First-principles data

* Pt8Ag (space group P-31m), (0001) surface, 13.6 Å film: rMS-RPBEl workfunction 5.60 eV